Task: estimate the LAK ΔSCF on r2SCAN geometries result for a Ga atom (with a share of the trapped electrons; neighbours O at 1.88, 1.90 and 1.91 Å; nearest metal Ga at 2.38 Å; 2.33 Å from the defect) at interstitial H (charge -1; as a hydroxyl; nearest metals Ga at 2.1 Å, Ga at 2.3 Å, In at 2.4 Å, Zn at 2.7 Å and Zn at 3.2 Å) in amorphous In-Ga-Zn oxide (In:Ga:Zn = 2:3:1) (remark: not checked against measurements; a learned potential made the glass; the structure isn't a minimum in HSE06; metals trap two of the electrons, and in HSE06 such forms are almost never as stable as charge +1; without the cell's charged background, about 0.2 eV higher per unit of positive charge).
Answer: ΔBE(Ga 2p) relative to the Ga mean in the defect-free film -0.88 eV